Computed values

We ran PBEsol on the (11-20) surface of Al4P2AsSb in R3m (10.0 Å film) and found that its mean distance to the nearest neighbour is 2.397 Å, its distance between the film's outermost nuclei is 9.264 Å and its shortest distance between two atoms is 2.317 Å.

When the GeN<sub>2</sub>OSi (010) surface in Cm (thickness t = 4.5 Å) is calculated with PBE, the mean distance to the nearest neighbour is 1.703 Å, the distance between the film's outermost nuclei is 4.286 Å and the shortest distance between two atoms is 1.641 Å.

We ran PBE on the (010) surface of GaAl2P2As in Imm2 (17.8 Å film) and found that its mean distance to the nearest neighbour is 2.386 Å, its distance between the film's outermost nuclei is 16.20 Å and its shortest distance between two atoms is 2.344 Å.

When the IrSbTe (010) surface in Pca2<sub>1</sub> (thickness t = 12.8 Å) is calculated with PBEsol, the mean distance to the nearest neighbour is 2.595 Å, the distance between the film's outermost nuclei is 11.20 Å and the shortest distance between two atoms is 2.542 Å.

We ran rev-vdW-DF2 on an atomically thin sheet of GST124 in R3m (number of layers: 2) and found that its mean distance to the nearest neighbour is 2.978 Å, its height between the outermost atoms is 25.09 Å and its mean spacing of the layers is 14.00 Å.

We ran LDA on the (010) surface of TaFeP in Pnma (7.1 Å film) (remark: doubtful) and found that its mean distance to the nearest neighbour is 2.297 Å, its distance between the film's outermost nuclei is 5.546 Å and its shortest distance between two atoms is 2.153 Å.

When the GeMn<sub>3</sub> (111) surface in Pm-3m (thickness t = 4.1 Å) is calculated with PBEsol, the mean distance to the nearest neighbour is 2.352 Å, the distance between the film's outermost nuclei is 2.555 Å and the shortest distance between two atoms is 2.280 Å.

We ran r2SCAN on the CdHgS<sub>2</sub> (110) surface in Pmn2<sub>1</sub> (thickness t = 14.6 Å) and found that its mean distance to the nearest neighbour is 2.497 Å, its distance between the film's outermost nuclei is 12.58 Å and its shortest distance between two atoms is 2.414 Å.